Calculated properties

- ZrW2O8 (space group P-3m1, #164): r²SCAN+rVV10 energy above the convex hull 82 meV per atom, cohesive energy 6.79 eV/atom, crystallographic density Dx 5.86 g/cm3, formation energy per atom including spin-orbit coupling -2.641 eV/atom; vs experiment: ZrW2O8 (cubic, P213): density 5210 kg/m³